Calculated properties

Formula; Symmetry; Case; Method; Remark; Result
Ag8Cu; P-1; (100) surface, 9.4 Å film; HSE06 hybrid DFT; -; calculated band gap 0.00 eV
AuCr₄GeC₂; P6̄m2, No. 187; -; HSE06 hybrid DFT; doubtful: a missing or small moment may come from starting with too little spin, or none; density of states within about 0.4 eV of the Fermi level 0.556 states/eV per atom
Si₇C; I4̄2m, No. 121; neutral Si-site vacancy (site 1 of 3), supercell of 32 atoms, under silicon-rich conditions; PET-OMAD-S (machine-learned potential); -; formation energy 3.07 eV
PdZr₂H₂; I4/mmm, No. 139; (1 0 0) facet, t_film = 6.3 Å; PET-MAD-S 1.6 (machine-learned potential); -; surface energy 1.75 J/m²
Ti₄CSb₂; -; (001) surface slab, ca. 14 Å thick, in the ordered crystal's own setting, outermost Ti sites occupied by Hf; DFT (PBEsol); -; work function 3.61 eV
TiIrAu; C2/m; (100) surface, 13.1 Å film; r2SCAN meta-GGA; -; density of states within about 0.2 eV of the Fermi level 0.779 states/eV per atom
NiSbTe; P2₁3, No. 198; (0 0 1) facet, t_film = 9.4 Å; DFT (PBEsol); -; work function 4.44 eV
AlCrF₆; R3̄, No. 148; -; N12; -; largest spin moment on one atom 2.760 μB
delafossite CoPtO₂; -; -; TM; -; density of states within about 0.4 eV of the Fermi level 0.230 states/eV per atom
PdAu6Cu; P4/mmm; neutral Au vacancy (next to 8 Au and 4 Pd), 32-atom cell; OFR2; -; density of states within about 0.4 eV of the Fermi level 0.330 states/eV per atom
HfPt6Cu; P4/mmm; -; r2SCAN+rVV10; -; density of states within about 0.4 eV of the Fermi level 0.737 states/eV per atom
SnPb₂Se₂Te; P3̄m1, No. 164; neutral Se-site vacancy, vs. pure elements, 24 atoms/cell; HSE06 hybrid DFT; doubtful: it includes the strain energy of another functional's geometry; formation energy 2.34 eV